Computed values

Crystal & Case & Functional & Remark & Ead (negative values indicate attraction to the surface) [eV] \\
\hline
CO2 adsorbate on the (101) surface of α-cristobalite SiO2 with a single silanol coverage of 4.9 per nm² & not dissociated, surface concentration 0.61E14 cm-2 & rev-vdW-DF2//r2SCAN+rVV10 & the same calculation in r2SCAN+rVV10 missed its lab check & -0.24 \\